Computed values

At the r2SCAN with spin–orbit coupling level, valence-band holes in SrNb₆O₁₆ (Amm2) shows a S (900 K, doping 1e+18 cm⁻³) of 773 uV/K, a S (900 K, doping 1e+19 cm⁻³) of 575 uV/K, a S (900 K, doping 1e+20 cm⁻³) of 377 uV/K and a S (900 K, doping 1e+21 cm⁻³) of 188 uV/K.

At the r2SCAN+rVV10 level, Sc(NH₃)Cl₃ (P-1) shows a mean force-constant self-term for Sc of 189 N/m, a mean force-constant self-term for N of 806 N/m, a mean force-constant self-term for H of 265 N/m and a mean force-constant self-term for Cl of 74 N/m.

According to r2SCAN with spin–orbit coupling, conduction electrons in scheelite-type AgTcO₄ has a maximum S²σ/τ at 300 K of 8.7 ×10¹⁰ W/(m K² s), a maximum S²σ/τ at 600 K of 19 ×10¹⁰ W/(m K² s) and a maximum S²σ/τ at 900 K of 27 ×10¹⁰ W/(m K² s).

According to r2SCAN+U, Ba2CaCuMn2F14 (C2/c) has a phonon free energy Fph(50 K) of 47 meV per atom, a phonon free energy Fph(100 K) of 45 meV per atom, a phonon free energy Fph(200 K) of 31 meV per atom, a phonon free energy Fph(298 K) of 8 meV per atom, a phonon free energy Fph(600 K) of -101 meV per atom and a phonon free energy Fph(1000 K) of -304 meV per atom.